DFT results

r2SCAN meta-GGA run on ScAgCdP₂ in P3m1 finished: volume = 19.4 Å³ per atom
SOGGA run on Sr₂Mg₂BiSb in P4/nmm, (2+2) SL finished: volume = 29.4 Å³ per atom
MACE-MPA-0 (machine-learned potential) run on CrFeGe₂ in Fm-3m finished: volume = 12.9 Å³ per atom
GGA-PBEsol run on HfInN₂ in P4/mmm, (1+1) SL finished: volume = 12.3 Å³ per atom